DFT results

Within DFT-r2SCAN, face-centered cubic Th is found to have a phonon energy at 50% accumulation of the 77 K electrical resistivity of 8.1 meV.
Within DFT-r2SCAN, zinc-blende BePo (remark: signs depend on the cell's orientation) is found to have an e14 component of the piezoelectric stress tensor of -0.31 C/m2.